Calculated properties

Compound	Functional	Remark	Minimum energy thermochemically required for the reaction at 0 K [eV]
gas-phase dissociative electron attachment e⁻ + InMe2(NH2) → InMe2 + NH2⁻	r2SCAN-D4//ωB97X-D3(BJ)	not checked against measurements	2.51